Calculated properties

When IrBaO3 (C2/c, no. 15) is calculated with r2SCAN meta-GGA, the ħω_p is 1.07 eV, the Fermi-surface rms average of v_F is 1.23 ×10⁵ m/s, the ρ_0λ product is 57.9 ×10⁻¹⁶ Ω m², the lowest free-carrier plasma energy is 0.82 eV, the ω_p,max is 1.42 eV and the ρ × λ (best axis) is 35.8 ×10⁻¹⁶ Ω m².

We ran r2SCAN+rVV10 on GaSiTe4 (I-4) and found that its ħω_p is 2.64 eV, its Fermi-surface rms average of v_F is 2.86 ×10⁵ m/s, its ρ_0λ product is 22.5 ×10⁻¹⁶ Ω m², its lowest free-carrier plasma energy is 2.54 eV, its ω_p,max is 2.83 eV and its ρ × λ (best axis) is 19.9 ×10⁻¹⁶ Ω m².

We ran r2SCAN meta-GGA on D019 TiCo3 (P63/mmc) and found that its ħω_p is 4.18 eV, its Fermi-surface rms average of v_F is 2.68 ×10⁵ m/s, its ρ_0λ product is 10.0 ×10⁻¹⁶ Ω m², its lowest free-carrier plasma energy is 3.35 eV, its ω_p,max is 5.46 eV and its ρ × λ (best axis) is 5.72 ×10⁻¹⁶ Ω m².

When PtIr2Ti3 (Cmmm, no. 65) is calculated with r2SCAN meta-GGA, the ħω_p is 5.08 eV, the Fermi-surface rms average of v_F is 4.41 ×10⁵ m/s, the ρ_0λ product is 9.24 ×10⁻¹⁶ Ω m², the lowest free-carrier plasma energy is 4.80 eV, the ω_p,max is 5.56 eV and the ρ × λ (best axis) is 8.70 ×10⁻¹⁶ Ω m².

When Nb2MoIr (P4/mmm) is calculated with r2SCAN meta-GGA, the ħω_p is 5.08 eV, the Fermi-surface rms average of v_F is 4.70 ×10⁵ m/s, the ρ_0λ product is 9.68 ×10⁻¹⁶ Ω m², the lowest free-carrier plasma energy is 5.02 eV, the ω_p,max is 5.12 eV and the ρ × λ (best axis) is 9.52 ×10⁻¹⁶ Ω m².

We ran r2SCAN meta-GGA on HgPdIr2O6 (Cmmm) and found that its ħω_p is 2.23 eV, its Fermi-surface rms average of v_F is 2.16 ×10⁵ m/s, its ρ_0λ product is 23.8 ×10⁻¹⁶ Ω m², its lowest free-carrier plasma energy is 1.67 eV, its ω_p,max is 2.74 eV and its ρ × λ (best axis) is 17.9 ×10⁻¹⁶ Ω m².

When ZnRh3Mg2 (Cmmm, no. 65) is calculated with r2SCAN meta-GGA, the ħω_p is 6.52 eV, the Fermi-surface rms average of v_F is 7.05 ×10⁵ m/s, the ρ_0λ product is 8.32 ×10⁻¹⁶ Ω m², the lowest free-carrier plasma energy is 6.22 eV, the ω_p,max is 6.82 eV and the ρ × λ (best axis) is 7.28 ×10⁻¹⁶ Ω m².

When GaSc2N (R-3m, no. 166) is calculated with r2SCAN meta-GGA, the ħω_p is 4.55 eV, the Fermi-surface rms average of v_F is 5.10 ×10⁵ m/s, the ρ_0λ product is 13.1 ×10⁻¹⁶ Ω m², the lowest free-carrier plasma energy is 3.49 eV, the ω_p,max is 4.99 eV and the ρ × λ (best axis) is 11.5 ×10⁻¹⁶ Ω m².

When FeAgZn2 (R-3m) is calculated with r2SCAN meta-GGA, the ħω_p is 4.51 eV, the Fermi-surface rms average of v_F is 5.33 ×10⁵ m/s, the ρ_0λ product is 14.5 ×10⁻¹⁶ Ω m², the lowest free-carrier plasma energy is 2.86 eV, the ω_p,max is 5.14 eV and the ρ × λ (best axis) is 11.3 ×10⁻¹⁶ Ω m².

When La2C (Cmce) is calculated with r2SCAN+rVV10, the ħω_p is 3.24 eV, the Fermi-surface rms average of v_F is 4.35 ×10⁵ m/s, the ρ_0λ product is 21.1 ×10⁻¹⁶ Ω m², the lowest free-carrier plasma energy is 2.51 eV, the ω_p,max is 3.57 eV and the ρ × λ (best axis) is 17.2 ×10⁻¹⁶ Ω m².

When Pd4Hf3Sc (Pm, no. 6) is calculated with r2SCAN meta-GGA, the ħω_p is 2.96 eV, the Fermi-surface rms average of v_F is 2.93 ×10⁵ m/s, the ρ_0λ product is 18.0 ×10⁻¹⁶ Ω m², the lowest free-carrier plasma energy is 2.62 eV, the ω_p,max is 3.17 eV and the ρ × λ (best axis) is 15.2 ×10⁻¹⁶ Ω m².

We ran r2SCAN meta-GGA on HfNb3Fe8 (P3m1) and found that its ħω_p is 2.53 eV, its Fermi-surface rms average of v_F is 2.06 ×10⁵ m/s, its ρ_0λ product is 17.7 ×10⁻¹⁶ Ω m², its lowest free-carrier plasma energy is 2.23 eV, its ω_p,max is 2.66 eV and its ρ × λ (best axis) is 16.3 ×10⁻¹⁶ Ω m².

When SrMg3Rh2 (P6/mmm) is calculated with r2SCAN meta-GGA, the ħω_p is 3.76 eV, the Fermi-surface rms average of v_F is 5.33 ×10⁵ m/s, the ρ_0λ product is 19.7 ×10⁻¹⁶ Ω m², the lowest free-carrier plasma energy is 2.80 eV, the ω_p,max is 5.18 eV and the ρ × λ (best axis) is 11.6 ×10⁻¹⁶ Ω m².

When Pd2Ni2Ti3As4 (Pm, no. 6) is calculated with r2SCAN meta-GGA, the ħω_p is 0.88 eV, the Fermi-surface rms average of v_F is 1.64 ×10⁵ m/s, the ρ_0λ product is 111 ×10⁻¹⁶ Ω m², the lowest free-carrier plasma energy is 0.68 eV, the ω_p,max is 1.02 eV and the ρ × λ (best axis) is 81.0 ×10⁻¹⁶ Ω m².

We ran r2SCAN meta-GGA on AgRhCa4 (C2/c, no. 15) and found that its ħω_p is 2.82 eV, its Fermi-surface rms average of v_F is 3.94 ×10⁵ m/s, its ρ_0λ product is 25.8 ×10⁻¹⁶ Ω m², its lowest free-carrier plasma energy is 2.57 eV, its ω_p,max is 3.20 eV and its ρ × λ (best axis) is 20.3 ×10⁻¹⁶ Ω m².

We ran r2SCAN meta-GGA on PtRuNiTa (Pmmm, no. 47) and found that its ħω_p is 3.95 eV, its Fermi-surface rms average of v_F is 4.78 ×10⁵ m/s, its ρ_0λ product is 17.0 ×10⁻¹⁶ Ω m², its lowest free-carrier plasma energy is 3.21 eV, its ω_p,max is 4.93 eV and its ρ × λ (best axis) is 11.6 ×10⁻¹⁶ Ω m².

When Au9CuMg2 (P4/mmm, no. 123) is calculated with r2SCAN meta-GGA, the ħω_p is 7.29 eV, the Fermi-surface rms average of v_F is 10.8 ×10⁵ m/s, the ρ_0λ product is 10.3 ×10⁻¹⁶ Ω m², the lowest free-carrier plasma energy is 7.26 eV, the ω_p,max is 7.37 eV and the ρ × λ (best axis) is 10.3 ×10⁻¹⁶ Ω m².

When Au3La10As8O10 (I4/m, no. 87) is calculated with r2SCAN meta-GGA, the ħω_p is 2.63 eV, the Fermi-surface rms average of v_F is 10.1 ×10⁵ m/s, the ρ_0λ product is 72.2 ×10⁻¹⁶ Ω m², the lowest free-carrier plasma energy is 0.11 eV, the ω_p,max is 3.22 eV and the ρ × λ (best axis) is 48.1 ×10⁻¹⁶ Ω m².

We ran r2SCAN meta-GGA on Ag2Au5Zn4 (P-1) and found that its ħω_p is 5.82 eV, its Fermi-surface rms average of v_F is 9.34 ×10⁵ m/s, its ρ_0λ product is 14.4 ×10⁻¹⁶ Ω m², its lowest free-carrier plasma energy is 5.43 eV, its ω_p,max is 6.16 eV and its ρ × λ (best axis) is 13.5 ×10⁻¹⁶ Ω m².

When Pd3La2Si (Pmm2, no. 25) is calculated with r2SCAN meta-GGA, the ħω_p is 3.22 eV, the Fermi-surface rms average of v_F is 4.07 ×10⁵ m/s, the ρ_0λ product is 20.5 ×10⁻¹⁶ Ω m², the lowest free-carrier plasma energy is 3.08 eV, the ω_p,max is 3.36 eV and the ρ × λ (best axis) is 17.5 ×10⁻¹⁶ Ω m².

When Au2PdTe6 (P-31m, no. 162) is calculated with r2SCAN+rVV10, the ħω_p is 6.20 eV, the Fermi-surface rms average of v_F is 8.64 ×10⁵ m/s, the ρ_0λ product is 12.2 ×10⁻¹⁶ Ω m², the lowest free-carrier plasma energy is 5.93 eV, the ω_p,max is 6.71 eV and the ρ × λ (best axis) is 10.7 ×10⁻¹⁶ Ω m².

We ran r2SCAN meta-GGA on Rh4BaGe6 (I-42m, no. 121) and found that its ħω_p is 2.63 eV, its Fermi-surface rms average of v_F is 4.36 ×10⁵ m/s, its ρ_0λ product is 35.6 ×10⁻¹⁶ Ω m², its lowest free-carrier plasma energy is 1.13 eV, its ω_p,max is 3.12 eV and its ρ × λ (best axis) is 25.9 ×10⁻¹⁶ Ω m².

We ran r2SCAN meta-GGA on NiSc2 (C2/m, no. 12) and found that its ħω_p is 2.61 eV, its Fermi-surface rms average of v_F is 2.64 ×10⁵ m/s, its ρ_0λ product is 20.6 ×10⁻¹⁶ Ω m², its lowest free-carrier plasma energy is 1.77 eV, its ω_p,max is 3.37 eV and its ρ × λ (best axis) is 13.2 ×10⁻¹⁶ Ω m².

We ran r2SCAN meta-GGA on Ir3Co (P4/mmm, no. 123) and found that its ħω_p is 7.39 eV, its Fermi-surface rms average of v_F is 5.78 ×10⁵ m/s, its ρ_0λ product is 5.68 ×10⁻¹⁶ Ω m², its lowest free-carrier plasma energy is 6.52 eV, its ω_p,max is 7.78 eV and its ρ × λ (best axis) is 5.07 ×10⁻¹⁶ Ω m².